DFT results

[r²SCAN+U+rVV10] Cu2AgRb3Cl8 (C2/m): Bader volume averaged over Rb sites = 28.3 Å³, Bader volume averaged over Ag sites = 17.5 Å³, Bader volume averaged over Cu sites = 13.8 Å³, Bader volume averaged over Cl sites = 31.6 Å³
[r²SCAN] Nb6TaSb (Amm2): V/N = 18 Å3/atom
[r²SCAN] Sn2V6C (P-62m): electric field gradient Vzz at Sn = 18.9 ×10²¹ V/m², η of the EFG at Sn = 0.04, electric field gradient Vzz at C = -0.40 ×10²¹ V/m², η of the EFG at C = 0.03
[r²SCAN] AlIrTaLi (F-43m): energy above hull (E_hull) = 0.0 meV atom⁻¹, cohesive energy = 5.81 eV per atom, density ρ = 11.75 g/cm^3, formation enthalpy with spin-orbit coupling = -0.757 eV per atom
[r²SCAN] Pt4Pd5Ge4 (I4/m): ratio of absorption cross-section to particle volume for a small sphere suspended in water at wavelengths of 400 to 700 nm = 18 μm²/μm³, ratio of absorption cross-section to particle volume for a small sphere suspended in water at wavelengths of 700 to 1350 nm = 4.8 μm²/μm³
[r²SCAN] Al2IrCo (P4/mmm): total magnetic moment per atom = 0.0 μ_B/atom
[r²SCAN] NiTi4Si (P4/mcc): real permittivity ε′ at 633 nm = -1.1, Im(ε) at 633 nm = 21
[r²SCAN] PtRh2Fe (I-4m2): logarithmic derivative of the magnetic moment with respect to volume = 1.51, bulk modulus (K) = 239 GPa